- RhAu3 in Pm-3m: LDA+SOC (remark: doubtful: it includes the strain energy of another functional's geometry) enthalpy of mixing ΔH$_{mix}$ with respect to pure Fm$\bar{3}$m gold and Fm$\bar{3}$m rhodium 143.4 meV atom⁻¹